With HSE06 on r2SCAN geometries, we obtain for an O atom (bonded to 3 In and 1 Ga; 3.33 Å from the defect) at an O vacancy holding two H (charge 0; as two H on metals; the missing O was bonded to 3 In and 1 Zn; nearest metals In at 2.0 Å, In at 2.2 Å, In at 2.3 Å, Zn at 3.1 Å and Ga at 3.6 Å) in amorphous multicomponent oxide with In, Ga and Zn cations in a mole ratio of 2:1:1 (remark: such values missed their lab check; a learned potential made the glass) a ¹⁷O NMR quadrupolar coupling parameter C_Q of -2.77 MHz.

With harmonic transition-state theory on optB88-vdW//rev-vdW-DF2, we obtain for MoO(C6H6)* dissociation to Mo(C6H6)* + O* on O/Mo(110) with an initial coverage of 10.7 O atoms/nm² (1.12 nm² of surface per periodic cell) (remark: the same calculation in rev-vdW-DF2 missed its lab check on clean surfaces' barriers; the layer rearranges into a higher form than its reference, and a lower one may exist; the layer has a lower arrangement that the search missed; the barrier may be far too high, as the path may not begin at the reactant's lowest pose; only an estimate, as no saddle converged; may be too fast, as any rise to the separated fragments isn't counted) a base-10 logarithm of the forward reaction rate constant in s⁻¹ at 200 °C of -4.1, a base-10 logarithm of the forward reaction rate constant in s⁻¹ at 300 °C of -1.1 and a base-10 logarithm of the forward reaction rate constant in s⁻¹ at 400 °C of 0.9.

Calculations on the reaction O-H* + O-Si(SiCl3)Cl2* → (O)2Si(SiCl3)Cl* + HCl (later ligand exchange; following O-H* + Si2Cl6 → O-Si(SiCl3)Cl2* + HCl; the grafted Si is bonded to one O of the surface; SiCl3 = trichlorosilyl) on amorphous InGaZnO4 with 6.9×10¹⁴ OH/cm² (cell cross-section 1.16 nm² parallel to the surface) with HSE06-D3(BJ)//r2SCAN+rVV10 (remark: not checked against measurements; may be largely strain; one patch of a glass that a learned potential made) yield a reaction energy including product desorption of 0.28 eV, a reaction energy to the adsorbed products, before desorption of -0.21 eV and a desorption energy of the gas-phase product of 0.50 eV.

Calculations on an isolated pair of neutral Se and Pd atoms (lowest electronic state found, head-on collision, by centre-of-mass energy) with scalar-relativistic LDA (remark: not checked against measurements) yield a r_min at 1000 eV of 0.639 Å and a r_min at 3000 eV of 0.4606 Å.

With r2SCAN+rVV10, we obtain for a top Hf atom (originally bonded to 5 F and 1 O) carrying 4 I (the surface has 4 F fewer) on amorphous HfO2 with 6.7 F/nm² (simulation cell with a 1.19 nm² cross-section parallel to the surface) (remark: a state may be metastable; one patch of a glass that a learned potential made; the surface is metastable, as it has a lower form) a Bader charge of the Hf atom of 2.48 e, a total Bader charge on the ligands of -2.29 e, a displacement of the Hf atom away from the surface of 0.51 Å, a minimum Hf-surface bond length of 1.95 Å and a remaining surface coordination of the Hf atom, ligands excluded of 3.

Calculations on H2 on θ = 0.25 ML O (hcp hollows, 2×2) on Ru(0001) (undissociated, 0.99 molecules/nm²) with rev-vdW-DF2 (remark: partly dissociated, with a bond stretched by over 18%) yield a shortest adsorbate–surface H–Ru distance of 1.78 Å.

Calculations on the gas-phase ion-pair formation e⁻ + CuMe → Cu⁺ + CH3⁻ + e⁻ with PBE0-D3(BJ)//ωB97X-D3(BJ) (remark: not checked against measurements) yield a minimum energy thermochemically required for the reaction at 0 K of 10.36 eV.

With rev-vdW-DF2, we obtain for a (210)-oriented surface of Mo3Si (trimolybdenum silicide) in Pm-3n, cubic (outer planes as cut: Mo/Si/Mo/Mo4Si at depths of 0.0/0.5/1.1/1.6 Å) (remark: not checked against measurements) a vacuum work function of 4.30 eV.

With ωB97X-D3(BJ), we obtain for gaseous GeClI2⁺ (singlet, cation of: chlorodiiodogermyl radical) a harmonic frequency ω_1 (of 6 modes, lowest first) of 74 cm⁻¹, a harmonic frequency ω_2 (of 6 modes, lowest first) of 116 cm⁻¹, a harmonic frequency ω_3 (of 6 modes, lowest first) of 118 cm⁻¹, a harmonic frequency ω_4 (of 6 modes, lowest first) of 235 cm⁻¹, a harmonic frequency ω_5 (of 6 modes, lowest first) of 367 cm⁻¹ and a harmonic frequency ω_6 (of 6 modes, lowest first) of 513 cm⁻¹.

With rev-vdW-DF2, we obtain for Cu_5/Cl:Si(100)-(2×1), each dimer atom singly Cl-capped (not reacted with the substrate) (remark: the same calculation in r2SCAN+rVV10 missed its lab check; an atom lies within the surface; rests on an intact structure that is metastable against reacting with the surface) an energy of the heaped or upright form less the flat-lying form of -0.15 eV.

With DFT-HSE06, we obtain for a Si dangling bond back-bonded to three N atoms near the interface of Si3N4 on the polar faces of Al0.25Ga0.75N (1.0 Å into the amorphous Si3N4 from interface 2, the N face, (000-1), of Al0.25Ga0.75N against Si3N4, Fermi level at the VBM of Al0.25Ga0.75N, against H2 molecules) (remark: one site in one model; not checked against measurements) a defect formation energy from the H-passivated site, charge state +1 of -1.56 eV, a defect formation energy from the H-passivated site, charge state 0 of 1.67 eV and a defect formation energy from the H-passivated site, charge state -1 of 5.11 eV.

Calculations on a 5-atom Ta cluster on bare β-Mo2N(001) (lowest flat-lying form) with DFT-PBEsol yield a shortest Ta-Ta distance in the cluster of 2.65 Å, a minimum distance to surface N atoms of 1.98 Å, a sum of the Bader charges of the cluster atoms of 1.43 e, a m_s of the cluster (Hirshfeld, net) of 0.0 μ_B and an E_adh (vs. isolated cluster at its as-adsorbed geometry, positive if bound) of 21.49 eV.

With rev-vdW-DF2, we obtain for the dissociation of adsorbed CH3CH2CH2 into adsorbed CH3CH2CH and H on Si/Ti-terminated C54 TiSi2(131) (a < b < c setting) (remark: not checked against measurements) a reaction energy relative to isolated adsorbed species, without coadsorbate interactions of -0.08 eV.

Calculations on an In atom (neighbours O at 2.08, 2.11, 2.11, 2.15 and 2.21 Å; nearest metal In at 3.12 Å; 2.4 Å from the defect) at interstitial H (charge +1; as a hydroxyl; nearest metals In at 2.4 Å, In at 2.4 Å, In at 2.8 Å, In at 2.9 Å and In at 3.3 Å) in amorphous form of In2O3 with r2SCAN ΔSCF (remark: not checked against measurements; a learned potential made the glass; without the cell's charged background, about 0.2 eV higher per unit of positive charge) yield an In 3d BE shift vs. mean In BE of the defect-free film of 0.11 eV.

With r2SCAN on r2SCAN+rVV10 geometries, we obtain for an N atom (in C8H25MoN4; bonded to 2 C and Mo; accepting an H bond from O) of reacted Mo(NMe2)4 (turned into C8H25MoN4 (with H from the slab, on O)) on amorphous Al2O3 with 7.2 OH per nm² (coverage 0.90 per nm²) (remark: one small patch, and a learned potential made the glass; the surface is metastable, as it has a lower form; other products may be lower) an initial-state Bader charge of N (no core hole) of -1.21 e, a final-state partial charge on N from Bader analysis, including the charge of the core hole of -1.16 e and a Bader electrons gained by the adsorbate upon core-hole creation (overestimates the charge transfer) of 0.11.

With r2SCAN+rVV10, we obtain for one Sb adatom on free-standing monolayer h-BN with a four-atom hole (one N and its three neighbours) whose 6 rim atoms are replaced by O (remark: not checked against measurements; assumes that the spin changes freely) a through-plane migration barrier across the sheet from the landing site of 2.47 eV.

Calculations on a C atom occupying a Si lattice site adjacent to an O vacancy defect (C_Si–Vac_O) in low quartz (silica) (charge +1, spin 1/2, about C1 symmetry, nucleus: O with 1 C at 1.28 Å and 1 Si at 1.71 Å, 4.05 Å from the atom with the most spin) with DFT-HSE06 (remark: this charge is never the stable one) yield an oxygen-17 hyperfine interaction tensor eigenvalue closest to zero of -3.23 MHz, an oxygen-17 hyperfine interaction tensor eigenvalue with the middle absolute value of -3.26 MHz, a ¹⁷O A-tensor eigenvalue of largest magnitude of -4.76 MHz and a core spin-polarisation contribution to A_iso(¹⁷O) of 0.14 MHz.

Calculations on the reaction CH3C(O)OOH + GeH(OH)3 → CH3COOH + Ge(OH)4 in aqueous solution (undissociated species, c = 1 mol/L, pure H2O as implicit solvent only) with r2SCAN-D4/SMD//B3LYP-D4 (remark: checked against only a few measurements) yield a reaction Gibbs energy Δ_rG at 25 °C of -365.6 kJ/mol.

Calculations on the gas-phase dissociative electron attachment e⁻ + AsHMe → AsMe⁻ + H with B2GP-PLYP-D3(BJ)//ωB97X-D3(BJ) (remark: not checked against measurements) yield a minimum energy thermochemically required for the reaction at 0 K of 2.15 eV.

With DFT-r2SCAN, we obtain for a Ga atom (neighbours O at 1.81, 1.85, 1.87 and 1.95 Å; nearest metal In at 2.96 Å) in amorphous multicomponent oxide with In, Ga and Zn cations in a mole ratio of 3:1:1 (defect-free, melt-quenched sample 4) (remark: not checked against measurements; a learned potential made the glass) an initial-state chemical shift of the Ga 1s binding energy from its mean in the defect-free film of 0.52 eV.

Calculations on a two-atom system of uncharged Rh and Xe in free space (lowest potential curve found, separated-atom asymptote set to zero) with scalar-relativistic MP2 (remark: not checked against measurements) yield an interaction energy at a separation of 0.8 Å of 676.2 eV, an interaction energy at a separation of 0.9 Å of 430.5 eV, an interaction energy at a separation of 1 Å of 276.2 eV, an interaction energy at a separation of 1.1 Å of 176.3 eV, an interaction energy at a separation of 1.2 Å of 113.0 eV and an interaction energy at a separation of 1.3 Å of 72.91 eV.

Calculations on the Zn self-interstitial (Zn_i) in zincite (zinc oxide) (in the q = +2 charge state) with DFT-r2SCAN (remark: such values missed their lab check) yield a ΔE_B(O 1s) relative to the perfect crystal (initial state, mean of 3 atoms 2.0 Å from the defect centre) of 1.31 eV and a ΔE_B(O 1s) relative to the perfect crystal (initial state, mean of 3 atoms 2.3 Å from the defect centre) of 1.26 eV.

Calculations on an interstitial Ba impurity in hydrogenated silicon nitride dielectric (amorphous SiN:H, [H] = 20 at.%) (defect charge +1, E_F at mid-gap, mean over cells (lowest-energy site in each)) with DD-PBE0 on r2SCAN geometries (remark: not checked against measurements; the glass is a bond-switching model; charge or spin leaves the guest in some cells) yield an incorporation energy relative to an isolated Ba atom of -2.98 eV.

With PBEsol on rescaled r2SCAN geometries, we obtain for an unsupported 0.84-nm-thick nanosheet with (001) faces, made of NiSi (nickel monosilicide) in Pnma, orthorhombic (12 atomic planes, both surfaces ending in Si 0.59 Å above the adjacent Ni plane as cut, ordered Cl overlayer adsorbed on the upper surface at a coverage of 5.9 atoms nm⁻²) a density of states at the Fermi energy per conductor atom of 0.416 states/(eV atom).

Calculations on the reaction SiH3Cl(g) → SiH2Cl* + H* (dissociative adsorption; SiH2Cl goes to the Ge atom and H to the Si atom) at the two atoms of one dimer (bare Si and bare Ge) on otherwise H-covered Si(001)-2×1 (2.36 nm² cell) with RPBE//r2SCAN+rVV10 (remark: not checked against measurements) yield a reactant adsorption energy (negative if bound) of 0.01 eV and a product energy referenced to the separated reactants of -1.45 eV.

With PBE0-D3(BJ)//ωB97X-D3(BJ), we obtain for the gas-phase ion-pair formation e⁻ + MgCl(SMe) → MgCl⁺ + SMe⁻ + e⁻ (remark: not checked against measurements) a minimum energy thermochemically required for the reaction at 0 K of 9.17 eV.

With HSE06 on r2SCAN+rVV10 geometries, we obtain for Y-doped rocksalt Al0.75Sc0.25N with 4.17% of the cation sites substituted (no applied stress, one SQS realization with cell contents Al34Sc12Y2N48) (remark: this method missed its lab check) a calculated band gap E_g (counting any defect levels) of 2.61 eV.

With DFT-PBEsol, we obtain for Cu(100) under 3% of biaxial compression a vacuum work function of 4.73 eV.

With ωB97M-V without VV10//ωB97X-D3(BJ), we obtain for gaseous Mg(OH)(OiPr) (name: hydroxo(isopropoxo)magnesium) an electric dipole moment of 0.35 D.

Calculations on the reaction SiH2F2* → SiH2F* + F* on Mo/Si-terminated tetragonal MoSi2(110) with r2SCAN+rVV10//rev-vdW-DF2 (remark: the same calculation in rev-vdW-DF2 missed its lab check; it probably has a faster way to split) yield an activation energy from the adsorbed reactant of 0.94 eV and an energy of the activated complex relative to the reactant in the gas phase of -0.50 eV.

Calculations on a surface Al atom (bonded to 6 Ni and 4 Al, and to As of the adsorbate; level with the adsorbate-free surface's top heavy atom; one of 2 alike) beside reacted AsH3 (split into AsH (on Al and Ni) and 2 × H (on Ni)) on pristine NiAl (110) facet (1.08 nm⁻² coverage) with r2SCAN+rVV10 (remark: other products may be lower) yield a shortest Al-Ni bond distance of 2.43 Å, a d_max(Al–Ni) of 2.73 Å, a shortest Al–Al bond length of 2.88 Å, an upper end of the Al–Al bond-length range of 2.94 Å and an interatomic distance of the Al-As bond (substrate to adsorbate) of 2.49 Å.

Calculations on BH2OC(CH3)(CHC(CH3)(O))/Ir(211) with rev-vdW-DF2 (remark: a bond is so stretched that an adsorbate may be little more than its pieces; some starts fell apart, so it may be short-lived) yield a ZPE change on adsorption of -0.1 eV, a net adsorbate charge (Bader partitioning of the electron density) of -0.05 e, a work function change upon adsorption at one adsorbate per 1.09 nm² of -0.81 eV and a highest unscaled harmonic adsorbate frequency ω_max of 3058 cm⁻¹.